DFT results

When InAlTe2 in P-6m2, No. 187 is calculated with rev-vdW-DF2, the bulk modulus B0 is 23 GPa.